[DD-PBE0 on HSE06 geometries] ordered Hf0.5Zr0.5O2 (Pc, monoclinic), antimony-for-hafnium substitution, polar orthorhombic phase, Hf and Zr in alternate (001) planes, charge -2, spin 1/2, about C1 symmetry, nucleus: Zr with 7 O at 2.13 to 2.35 Å, with the most spin (remark: not checked against measurements; this charge is never the stable one; a lower, rearranged state exists; the sign means little, as η is near 1): ⁹¹Zr quadrupole coupling constant C_Q = -24.6 MHz
[r2SCAN on HSE06 geometries] monoclinic ZrO2 (P21/c), interstitial Zr, charge +3, spin 1/2, about C1 symmetry, nucleus: Zr with 7 O at 2.01 to 2.26 Å, 2.96 Å from the atom with the most spin (remark: not checked against measurements): ⁹¹Zr quadrupole coupling constant C_Q = -31.9 MHz